We ran r2SCAN ΔSCF on r2SCAN+rVV10 geometries on a surface Si atom (bonded to 3 Si, and to Hf of the adsorbate; 0.3 Å below the adsorbate-free surface's top heavy atom) beside the adsorbed product of the step Hf(NEtMe)4 → Hf(NEtMe)3* + NEtMe* on clean Si(100)-p(2×2) surface with asymmetric dimers (0.85 nm⁻² coverage) (remark: its lab check passed, but had no case like this; the product may have lower forms) and found that its binding energy Eb of the silicon 2p3/2 level with respect to the vacuum level of the surface without adsorbates (calibrated to one measured line) is 104.00 eV, its Si 2p3/2 CLS relative to the substrate component is -0.25 eV, its initial-state Si 2p3/2 chemical shift referenced to the substrate signal is -0.22 eV and its ΔBE_final(Si 2p3/2) vs. substrate peak is -0.03 eV.
We ran PBEsol ΔSCF on r2SCAN+rVV10 geometries on a surface Si atom (bonded to 4 O, and to O of the adsorbate; 1.5 Å below the adsorbate-free surface's top heavy atom) beside intact adsorbed benzaldehyde on dried amorphous SiO2, with strained, exposed Si and 1.4 free OH per nm² (coverage 0.69 per nm²) (remark: its lab check passed, but had no case like this; one small patch, and a learned potential made the glass; the surface is metastable, as it has a lower form; at best metastable, as a reacted form is lower) and found that its binding energy Eb of the silicon 2p3/2 level with respect to the vacuum level of the surface without adsorbates (calibrated to one measured line) is 109.08 eV and its Si 2p3/2 CLS relative to the substrate component is 0.51 eV.